Within DFT-r2SCAN, an N dangling bond (backed by three Ga) with S in place of the N near the interface of SiO2 on the polar faces of Al0.25Ga0.75N (1.1 Å into the Al0.25Ga0.75N from interface 2, the N face, (000-1), of Al0.25Ga0.75N against SiO2) (remark: one site in one model; a metastable level in HSE06; the defect moves or rebonds away from this site; the same calculation in HSE06 missed its lab check) is found to have a trap energy ET − EV for the +2/+1 transition, with respect to the Al0.25Ga0.75N valence band of 0.91 eV.
Within DFT-HSE06, O on N's site near the interface of Al2O3 on Al0.25Ga0.75N(0001) (3.6 Å into the Al0.25Ga0.75N from interface 1, the Ga face, (0001), of Al0.25Ga0.75N against Al2O3) (remark: one site in one model; one charge is only metastable; this method missed its lab check) is found to have a trap energy ET − EV for the +1/0 transition, with respect to the Al0.25Ga0.75N valence band of 4.00 eV and a trap energy ET − EV for the +1/-1 transition, with respect to the Al0.25Ga0.75N valence band of 3.76 eV.